Calculated properties

crystal & theory & valence band step from the substrate to the film [eV] & conduction band step from the substrate to the film [eV] \\
\hline
trigonal SrMg₂As₂ (0001)/rhombohedral B (101̄1) heterostructure & r2SCAN+rVV10 with HSE06 band edges & -0.470 & -0.665 \\
orthorhombic In₄Se₃ (010)/tetragonal AlGaAs₂ (001) [zincblende (100)] heterostructure & r2SCAN+rVV10 with HSE06 band edges & 0.0180 & -1.11 \\
cubic CdSe (110)/orthorhombic Ag₂O₃ (010) heterostructure & r2SCAN+rVV10 with HSE06 band edges & 1.15 & 0.840 \\
cubic TiNiSn (110)/cubic Ge (110) heterostructure & r2SCAN+rVV10 with HSE06 band edges & -0.146 & -0.222 \\